Computed values

PBEsol predicts that MgCuZn$_2$ (P4/mmm, No. 123) has a θ$_D$^el of 317.8 K. r²SCAN+D3(BJ) predicts that 3R-tantalum(IV) selenide has a frequency of the lowest Γ-point optical mode (negative values denote imaginary frequencies) of 140.4 cm-1. PBEsol predicts that InAlB$_2$N$_4$ (Pmm2, No. 25) has an orientationally averaged effective hole mass (harmonic average) of 1.065 m_e, a Hill shear modulus of 139.3 GPa, a Hill Young's modulus E$_H$ of 350.3 GPa, an isotropic Poisson ratio (VRH) of 0.257 and an aggregate compressional wave velocity V$_P$ of 9.153 km/s. PBEsol gives MgTiCuIn (P4mm, No. 99) a formation energy per atom of -0.12 eV/atom.